Computed values

| compound | symmetry | functional | remark | result |
|---|---|---|---|---|
| orthorhombic terbium iron carbide (TbFeC₂) | No. 38 | r²SCAN | - | principal component of the electric field gradient at the iron site -4.14 ×10²¹ V/m²; quadrupole asymmetry parameter for iron 0.44; principal component of the electric field gradient at the carbon site 2.18 ×10²¹ V/m²; quadrupole asymmetry parameter for carbon 0.55 |
| C<sub>14</sub>H<sub>12</sub>CoN<sub>4</sub>O<sub>5</sub> | C2/m | r2SCAN+rVV10 | - | cobalt 3d occupation number per atom 7.2; barycentre of the filled part of the Co 3d band referenced to the valence band edge E<sub>v</sub> -1.98 eV; carbon 2p occupation number per atom 2.5; barycentre of the filled part of the C 2p band referenced to the valence band edge E<sub>v</sub> -6.53 eV; oxygen 2p occupation number per atom 4.8; barycentre of the filled part of the O 2p band referenced to the valence band edge E<sub>v</sub> -5.01 eV |
| Cl<sub>4</sub>I<sub>2</sub>TiTl<sub>2</sub> | I4/mmm | r2SCAN+rVV10 shifted to the HSE06 gap | - | static refractive index n(0) 2.33; electronic dielectric constant 5.44; refractive index at a wavelength of 589 nm 2.64; optical anisotropy Δn in the long-wavelength limit 0.053; optical anisotropy Δn (589 nm) 0.028; E<sub>onset</sub> (direct absorption, α = 1/μm) 2.34 eV |
| Cu<sub>2</sub>La<sub>5</sub>Zn | I4/mcm | r²SCAN | - | Fermi-level DOS projected onto La 5d orbitals (per eV per La atom) 1.13; Fermi-level DOS projected onto La 4f orbitals (per eV per La atom) 0.12; Fermi-level DOS projected onto Cu 3d orbitals (per eV per Cu atom) 0.12; Fermi-level DOS projected onto Zn 3d orbitals (per eV per Zn atom) 0.014 |
| AgF<sub>5</sub>Rh | C2/c | r²SCAN | - | principal component of the electric field gradient at the silver site 4.63 ×10²¹ V/m²; quadrupole asymmetry parameter for silver 0.48; principal component of the electric field gradient at the rhodium site -6.91 ×10²¹ V/m²; quadrupole asymmetry parameter for rhodium 0.66 |
| Au<sub>6</sub>Ba<sub>14</sub>Rh<sub>3</sub> | Cm | r²SCAN | - | barium 5p occupation number per atom 6.0; centre of gravity of the occupied Ba 5p states with respect to the Fermi energy -14.26 eV; rhodium 4d occupation number per atom 9.1; centre of gravity of the occupied Rh 4d states with respect to the Fermi energy -1.96 eV; gold 5d occupation number per atom 9.9; centre of gravity of the occupied Au 5d states with respect to the Fermi energy -4.66 eV |
| AuMo6Se6 | C2/m | r2SCAN+rVV10 | - | volume 21.7 Å^3/atom |
| C4H14F5N2Sc | Ibam | r2SCAN+rVV10 | - | ΔE<sub>f</sub> -1.14 eV per atom |
| TbAgTe2 | P-421m | r2SCAN+rVV10 | 4f levels left out | hydrostatic pressure coefficient of the energy gap -26.7 meV/GPa; computed band-gap deformation potential dE_g/d ln V 1.26 eV; computed volume deformation potential of the minimum direct band gap 1.12 eV; K 47.1 GPa |
| CCoHf | P-62m | r²SCAN | - | C11 415 GPa; C12 147 GPa; C13 174 GPa; C33 443 GPa; C44 171 GPa |
| CaTe<sub>5</sub>Y<sub>4</sub> | I4/m | HSE06 | - | computed E<sub>gap</sub> 0.00 eV |
| GaO<sub>6</sub>Tb<sub>3</sub> | Cmc2<sub>1</sub> | r2SCAN shifted to the HSE06 gap | - | n (E ∥ a, λ = 589 nm) 1.94; n (E ∥ b, λ = 589 nm) 1.94; refractive index at 589 nm for light polarized along c 1.97 |
| K<sub>3</sub>O<sub>6</sub>Sr<sub>2</sub>U | C2/m | r2SCAN+U | - | potassium 3p occupation number per atom 6.0; barycentre of the filled part of the K 3p band referenced to the valence band edge E<sub>v</sub> -13.77 eV; uranium 6d occupation number per atom 1.7; barycentre of the filled part of the U 6d band referenced to the valence band edge E<sub>v</sub> -3.47 eV; uranium 5f occupation number per atom 2.6; barycentre of the filled part of the U 5f band referenced to the valence band edge E<sub>v</sub> -1.44 eV |
| CaS<sub>3</sub>U | Pnma | r²SCAN | - | NN U–S separation 2.73 Å; NN Ca–S separation 2.81 Å |
| CdF<sub>8</sub>K<sub>3</sub>Tl<sub>3</sub> | R-3m | r2SCAN shifted to the HSE06 gap | - | RI at 589 nm (polarization ⊥ c) 1.71; refractive index at 589 nm for light polarized along c 1.68 |
| AuNa<sub>2</sub>P | Cmcm | HSE06 | - | computed direct band gap 0.81 eV; computed band gap with SOC 0.67 eV; computed spin-orbit-corrected direct band-gap energy 0.73 eV |